Computed values

[hybrid DFT (HSE06)] BaCuCrAs₂(1 0 0) (space group #119), 4.1 Å thick layer (remark: doubtful): electron affinity (EA) = 4.14 eV
[hybrid DFT (HSE06)] Ti₄InN (space group #11): average DOS within approximately ±0.4 eV of the Fermi level = 0.572 states/eV per atom
[DFT (r2SCAN)] In3Ga4AlN8 (space group R3m), Pb substituting for In (site 2 of 3), 1 in 9: unit cell dimension a = 3.298 Å, lattice constant c = 65.71 Å, average bond length at the dopant site (4 nearest neighbors) = 2.212 Å, ΔV/V (per-atom volumes) = 0.922 %
[MS-PBEl] TiMoC(112̄0) (space group #160), 6.0 Å thick layer: average DOS within approximately ±0.2 eV of the Fermi level = 0.838 states/eV per atom